Calculated properties

Q: What does TPSS give for AlFe₂Cr [F-43m, cubic]?
A: The density of states within about 0.4 eV of the Fermi energy is 1.177 states/eV per atom, the DOS spin polarization near E_F is 18.39 % and the maximum spin magnetic moment on a single atom is 2.235 μ_B.

Task: estimate the HISS result for TiCu3Zn4 [P4/mmm].
Answer: density of states within about 0.4 eV of the Fermi energy 0.378 states/eV per atom